Calculated properties

## wurtzite AlN (No. 186), Al-site B adjacent to a N-site vacancy (BAl–VN), spin magnetic moments of 0 and 1 μB in charge states +3 and +2, respectively
HSE06 results
configuration coordinate displacement ΔQ for the +3/+2 transition: 3.04 amu^½ Å
maximum displacement of any atom between the q = +3 and q = +2 geometries: 0.38 Å

## α-quartz SiO<sub>2</sub> (No. 154), Si-site Ge adjacent to a Na interstitial (Ge<sub>Si</sub>–Na<sub>i</sub>), total magnetization (μB): 1 for q = 0, 0 for q = -1, metastable minimum for q = -1
HISS results
remark: one charge is never the lowest (negative U)
configuration coordinate displacement ΔQ for the 0/-1 transition: 3.29 amu^½ Å
maximum displacement of any atom between the q = 0 and q = -1 geometries: 0.36 Å

## 4H-SiC, Si-site Sc adjacent to Si-site vanadium, on two quasi-cubic Si lattice sites, total spin moment 1 μB in the +1 charge state and 0 μB in the 0 charge state, a metastable rather than ground state in the 0 charge state
HISS results
configuration coordinate displacement ΔQ for the +1/0 transition: 1.09 amu^½ Å
maximum displacement of any atom between the q = +1 and q = 0 geometries: 0.14 Å

## m-HfO<sub>2</sub>, O-site C adjacent to Hf-site Si (CO–SiHf), oxygen site having 3 hafnium neighbours, mean distance 2.08 Å, excess of spin-up over spin-down worth 1 μB at charge +3 and 0 μB at charge +2
DD-r2SCAN results
remark: it has rearranged away from the named sites
configuration coordinate displacement ΔQ for the +3/+2 transition: 2.74 amu^½ Å
maximum displacement of any atom between the q = +3 and q = +2 geometries: 0.26 Å

## monoclinic ZrO<sub>2</sub> (No. 14), O-site N (NO), O site surrounded by 3 Zr atoms averaging 2.09 Å away, m<sub>tot</sub>(q = 0) = 1 μB, m<sub>tot</sub>(q = -1) = 0 μB, q = -1 not in its ground-state configuration
HISS results
remark: one charge is never the lowest (negative U)
configuration coordinate displacement ΔQ for the 0/-1 transition: 2.23 amu^½ Å
maximum displacement of any atom between the q = 0 and q = -1 geometries: 0.14 Å

## InGaZnO4 (P2/m), interstitial O next to interstitial O, with its cations ordered, net spin 0 μB at charge 0 and 1 μB at charge -1, in a metastable form at charge 0
r2SCAN results
remark: it has rearranged away from the named sites; one charge is never the lowest (negative U); the pair isn't bound at some charges
configuration coordinate displacement ΔQ for the 0/-1 transition: 9.53 amu^½ Å
maximum displacement of any atom between the q = 0 and q = -1 geometries: 1.25 Å

## wurtzite GaN (No. 186), Ga-site Mn adjacent to N-site S (MnGa–SN), spin magnetic moments of 3 and 4 μB in charge states +2 and +1, respectively
DD-r2SCAN results
remark: the pair isn't bound at some charges
configuration coordinate displacement ΔQ for the +2/+1 transition: 1.56 amu^½ Å
maximum displacement of any atom between the q = +2 and q = +1 geometries: 0.15 Å

## cubic diamond (C), Zn at a substitutional site (ZnC), spin magnetic moments of 2 and 1 μB in charge states 0 and -1, respectively
HISS results
remark: the spin is unsure
configuration coordinate displacement ΔQ for the 0/-1 transition: 0.57 amu^½ Å
maximum displacement of any atom between the q = 0 and q = -1 geometries: 0.05 Å

## h-BN (P63/mmc), vacancy of B, net spin 1 μB at charge 0 and 2 μB at charge -1
DD-r2SCAN results
remark: may be a broken-symmetry spin state
configuration coordinate displacement ΔQ for the 0/-1 transition: 0.79 amu^½ Å
maximum displacement of any atom between the q = 0 and q = -1 geometries: 0.10 Å

## diamond cubic Si (Fd-3m), B on Si's site next to interstitial Si, net spin 0 μB at charge +1 and 1 μB at charge 0
HSE06 results
remark: one charge is never the lowest (negative U)
configuration coordinate displacement ΔQ for the +1/0 transition: 4.79 amu^½ Å
maximum displacement of any atom between the q = +1 and q = 0 geometries: 0.57 Å

## beta-Si3N4 (P63/m), C on Si's site, net spin 1 μB at charge +1 and 0 μB at charge 0
HISS results
configuration coordinate displacement ΔQ for the +1/0 transition: 3.94 amu^½ Å
maximum displacement of any atom between the q = +1 and q = 0 geometries: 0.68 Å

## interstitial C near the interface of amorphous Al2O3 on amorphous InGaZn4O7, 1.8 Å into the amorphous InGaZn4O7 from interface 1, bonded to 3 O at charge +4, bonded to 1 O + 2 Zn at charge 0
HSE06 results
remark: one site in one model; one charge is only metastable; the glass itself may hold the carrier; a lower electronic state wasn't relaxed; not converged with the cell's size; its depth differs with its charge; this method missed its lab check; includes rebonding
configuration coordinate displacement ΔQ for the +2/0 transition: 21.0 amu^½ Å